Simulation summary

| formula | symmetry | system | theory | remark | acceptor ionization energy (0/-) [eV] | Ec − ε(0/-) [eV] |
|---|---|---|---|---|---|---|
| Al4CO4 | Cmc21 | Mg on Al's site, site 4a at 0 0.06 0 | r2SCAN with HSE06 band edges | further charges may be stable | 2.60 | 2.58 |